When H$_{2}$O(a) → OH(a) + H(a) on Ru(0001) precovered with 2.9 trimethylenemethane/nm² (1.02 nm² cell, tmm: trimethylenemethane) is calculated with optB88-vdW//rev-vdW-DF2 (remark: the same calculation in rev-vdW-DF2 missed its lab check on clean surfaces' barriers), the activation energy (E$_{a}$) relative to the adsorbed reactant state is 0.68 eV, the transition-state energy relative to the separately adsorbed products is 1.09 eV and the E$_{TS}$ relative to the gas-phase reactant is 0.45 eV.

We ran optB88-vdW//rev-vdW-DF2 on the reaction Rh(EtCp)(cod)* → Rh(EtCp)* + cod* on Rh(111) precovered with 10.2 H per nm² (1.57 nm² cell, cod: 1,5-cyclooctadiene) (remark: the same calculation in rev-vdW-DF2 missed its lab check on clean surfaces' barriers; DFT didn't follow the whole path) and found that its activation energy (E$_{a}$) relative to the adsorbed reactant state is 1.43 eV.

When the decomposition of surface-bound MoO$_{2}$I$_{2}$ to surface-bound MoOI$_{2}$ and O on Mo(110) with 5.3 coadsorbed I atoms per nm² (surface cell area 1.12 nm²) is calculated with optB88-vdW//rev-vdW-DF2 (remark: the same calculation in rev-vdW-DF2 missed its lab check on clean surfaces' barriers; the layer rearranges into a higher form than its reference, and a lower one may exist; the barrier may be too high, as the path starts above the reactants' lowest state), the activation energy (E$_{a}$) relative to the adsorbed reactant state is 1.07 eV.

We ran rev-vdW-DF2 on the elementary step (CH3)2NNH2* → CH3N(CH2)NH2* + H* on Cl-covered Ir(111) with 7.8 preadsorbed Cl atoms per nm² (slab cell with a surface area of 1.03 nm²) (remark: this method missed its lab check on clean surfaces' barriers; the search may have missed a lower arrangement of the layer) and found that its activation energy (E$_{a}$) relative to the adsorbed reactant state is 0.84 eV and its E$_{TS}$(covered) − E$_{TS}$(clean), both relative to the gas phase is 0.59 eV.